Computed values

- half-Heusler ScAuSn: PBEsol net magnetic moment μ 0.0 Bohr magnetons per atom
- trigonal AgF₃ (silver(III) fluoride) (P3₂21): r²SCAN net magnetic moment μ 0.0 Bohr magnetons per atom
- Hf10Ge4Si8SbTe (Pmm2): r²SCAN net magnetic moment μ 0.0 Bohr magnetons per atom
- Cr2ZrN4 (Pbcn): r²SCAN net magnetic moment μ 0.0 Bohr magnetons per atom
- trigonal C6 Pb2 Ti9 (P3̄1m): r²SCAN net magnetic moment μ 0.0 Bohr magnetons per atom
- monoclinic Cd1 Cu2 Ge1 S2 Se2 (C2): r²SCAN net magnetic moment μ 0.0 Bohr magnetons per atom
- Nb3MoCrSiB2 (Fmm2): r²SCAN net magnetic moment μ 0.0 Bohr magnetons per atom
- tetragonal Ca4 Cl1 I1 La1 Ru2 (I4/mcm): PBEsol net magnetic moment μ 0.0 Bohr magnetons per atom
- triclinic Ag23 As7 C1 Cd1 S32 (P1): r²SCANh net magnetic moment μ 0.0 Bohr magnetons per atom
- triclinic Fe5 Mo4 O30 Sr10 W1 (P1̄): r²SCAN+U net magnetic moment μ 0.4 Bohr magnetons per atom
- trigonal Ag2 Au1 Ga1 O6 Sc2 (P3̄m1): r²SCAN net magnetic moment μ 0.0 Bohr magnetons per atom
- β-MnS (F-43m): r²SCAN+rVV10 net magnetic moment μ 0.0 Bohr magnetons per atom
- tetragonal Bi4 La1 Ni2 O4 (I4/mmm): r²SCAN+rVV10 (remark: the magnetic order is undecided) net magnetic moment μ 0.2 Bohr magnetons per atom
- orthorhombic Mg5 O30 Pd1 Sn12 (Amm2): HSE06 net magnetic moment μ 0.0 Bohr magnetons per atom
- monoclinic Al16 In15 Sb31 Se1 Tc1 (Cm): r²SCAN+rVV10 net magnetic moment μ 0.0 Bohr magnetons per atom
- Sr3Cd2P2Se2 (R-3m): r²SCAN net magnetic moment μ 0.0 Bohr magnetons per atom